Crystal  Symmetry  Theory  Result
Mn3(AsO4)(OH)4  Pnma, #62  r²SCAN+U  largest on-site spin moment (sphere-integrated) 4.23 μB; splitting between spin-up and spin-down bands averaged over the top 1 eV of filled states 0.001 eV; average spin splitting within 1 eV above the conduction band minimum 0.00 eV; altermagnetic stabilisation energy, min E_other − min EAM 0.7 meV per magnetic atom
Sr2YGaCr2O7  Ima2  r²SCAN+U  largest on-site spin moment (sphere-integrated) 2.75 μB; splitting between spin-up and spin-down bands averaged over the top 1 eV of filled states 0.009 eV; average spin splitting within 1 eV above the conduction band minimum 0.004 eV; altermagnetic stabilisation energy, min E_other − min EAM -0.7 meV per magnetic atom
CaCoO3  P-1  r²SCAN+U  largest on-site spin moment (sphere-integrated) 0.95 μB
CaAg(SeO3)2  C2/c, #15  r2SCAN meta-GGA  largest on-site spin moment (sphere-integrated) 0.44 μB; altermagnetic stabilisation energy, min E_other − min EAM -12 meV per magnetic atom
PtRuO4  Cmmm  r2SCAN meta-GGA  largest on-site spin moment (sphere-integrated) 0.93 μB
ScTiP  Pnma, #62  r2SCAN meta-GGA  largest on-site spin moment (sphere-integrated) 0.67 μB; altermagnetic stabilisation energy, min E_other − min EAM -6.1 meV per magnetic atom
Na2Mn2Si2O7  P21/c  r²SCAN+U  largest on-site spin moment (sphere-integrated) 4.10 μB; splitting between spin-up and spin-down bands averaged over the top 1 eV of filled states 0.005 eV; average spin splitting within 1 eV above the conduction band minimum 0.019 eV; altermagnetic stabilisation energy, min E_other − min EAM 0.1 meV per magnetic atom
LaY2Mg  P4mm, #99  r2SCAN meta-GGA  largest on-site spin moment (sphere-integrated) 0.18 μB